Calculations on TiMoN2 [P-6m2] with PBE yield a density of states within about 0.2 eV of the Fermi energy of 0.606 states/eV per atom and a Fermi velocity averaged over the Fermi surface of 2.506 10⁵ m/s.